DFT results

compound; system; theory; remark; C_Q(¹⁷O) [MHz]
InGaZnO4 in the amorphous phase; "O atom (bonded to 1 In and 2 Ga; 3.82 Å from the defect) at interstitial H (charge +1; as a hydroxyl; nearest metals In at 2.4 Å, Zn at 2.5 Å, Zn at 2.6 Å, In at 2.6 Å and Ga at 2.7 Å)"; LAK on r2SCAN geometries; "such values missed their lab check; a learned potential made the glass"; 4.74